Computed values

Within DFT-PBEsol, Si on the Sb site in V6GeSb [Pm-3, No. 200] (substitution level 1/4) is found to have a density of electronic states g(E) within roughly 0.4 eV on either side of the Fermi level of 1.173 states/eV per atom.
the intermetallic Ru4RhAl5(101) surface [P4/mmm, No. 123] (8.7 Å thin film) was studied in mBEEF (remark: doubtful: it includes the strain energy of another functional's geometry), where its surface energy σ equals 2.76 J/m².
A (10-10) film of Nb6CN2 (about 9 Å thick (on the ordered crystal's own axes)) was studied in optB88-vdW, where its vacuum work function equals 3.81 eV.
Within DFT-r2SCAN, Lu on the Sc site in rock-salt scandium monoselenide [Fm-3m, No. 225] (substitution level 1/16) is found to have an energy of substitution of 0.08 eV.
A (001)-oriented surface of scandium indium zinc selenide (ScInZnSe3) [P21/m, No. 11] (9.7 Å thin film) was studied in PET-OMat-S (machine-learned potential), where its surface energy σ equals 0.32 J/m².
In3GaTe2Se2 [Pm] was studied in r2SCAN+D3(BJ), where its formation energy from the elements equals -0.53 eV atom⁻¹.
Vanadium on the Ta site (site 4 of 4) in tantalum molybdenum sulfide (Ta4MoS10) [R3m, No. 160] (8.33% V-doped) was studied in HSE06+D3(BJ) (remark: doubtful), where its net spin magnetisation per cell equals 4.879 μ_B.
Within HISS, Ca on the Ta site in Ta2AlC MAX phase [P63/mmc, No. 194] (substitution level 1/16) is found to have a density of electronic states g(E) within roughly 0.4 eV on either side of the Fermi level of 0.226 states/eV per atom.
A (001)-oriented surface of lanthanum aluminum oxide (LaAl3O6) [C2/c, No. 15] (5.4 Å thin film) was studied in DFT-r2SCAN, where its theoretical Eg^dir equals 4.384 eV.
barium tin telluride (Ba2SnTe3) [P-3m1, No. 164] was studied in DFT-r2SCAN, where its formation energy from the elements equals -1.45 eV atom⁻¹.
Ge3Sb2Se2Te4 [Cm] was studied in optB88-vdW, where its theoretical E_LUMO − E_HOMO equals 0.000 eV.
Within DFT-r2SCAN, the neutral Au vacancy in potassium gold bromide (K2AuBr4) [P4/mmm, No. 123] (calculated in a cell of 28 atoms) is found to have a density of electronic states g(E) within roughly 0.4 eV on either side of the Fermi level of 0.221 states/eV per atom.
intermetallic SrAu2Al2 [P4/nmm, No. 129] was studied in DFT-HSE06, where its theoretical electronic band gap equals 0.00 eV.
Within DFT-r2SCAN, a (110)-oriented surface of lanthanum platinum germanide (LaPtGe3) [P2/m, No. 10] (12.0 Å thin film) (remark: doubtful: the cells may differ in a second way, such as a distortion that only some of them made, so their differences needn't come from the stated change) is found to have a surface energy σ of 0.90 J/m².
Within DFT-r2SCAN, Cd2OSe [Pnma, No. 62] is found to have a unit cell dimension a of 6.101 angstrom, a cell parameter along the b axis of 3.807 angstrom, a unit-cell parameter c of 14.00 angstrom, a ρ_calc of 6.532 g/cc, a mean nearest-neighbour (NN) spacing of 2.304 angstrom and a minimum nearest-neighbour distance of 2.146 angstrom.
intermetallic Sc4Ru3Ga [R-3m, No. 166] was studied in rMS-RPBEl, where its density of electronic states g(E) within roughly 0.2 eV on either side of the Fermi level equals 0.494 states/eV per atom.